* lithiotantite (LiTa3O8): r2SCAN average second-order on-site IFC of Li atoms 33 N/m, average second-order on-site IFC of Ta atoms 531 N/m, average second-order on-site IFC of O atoms 245 N/m
* CaMg2SbN (No. 123): r2SCAN average second-order on-site IFC of Ca atoms 132 N/m, average second-order on-site IFC of Mg atoms 79 N/m, average second-order on-site IFC of Sb atoms 96 N/m, average second-order on-site IFC of N atoms 138 N/m
* Ba2SrBi2 (No. 36): r2SCAN+rVV10 average second-order on-site IFC of Ba atoms 42 N/m, average second-order on-site IFC of Sr atoms 70 N/m, average second-order on-site IFC of Bi atoms 57 N/m
* InF4 (No. 12): r2SCAN+rVV10 average second-order on-site IFC of In atoms 340 N/m, average second-order on-site IFC of F atoms 147 N/m
* Hf5Te4 (No. 87): r2SCAN average second-order on-site IFC of Hf atoms 150 N/m, average second-order on-site IFC of Te atoms 139 N/m
* NaC2O2 (P21/c): r2SCAN average second-order on-site IFC of Na atoms 48 N/m, average second-order on-site IFC of C atoms 784 N/m, average second-order on-site IFC of O atoms 394 N/m
* 6H-Ba3CaIr2O9 (No. 15): r2SCAN average second-order on-site IFC of Ba atoms 63 N/m, average second-order on-site IFC of Ca atoms 180 N/m, average second-order on-site IFC of Ir atoms 733 N/m, average second-order on-site IFC of O atoms 169 N/m
* KCuPO4 (No. 64): r2SCAN average second-order on-site IFC of K atoms 37 N/m, average second-order on-site IFC of Cu atoms 238 N/m, average second-order on-site IFC of P atoms 965 N/m, average second-order on-site IFC of O atoms 331 N/m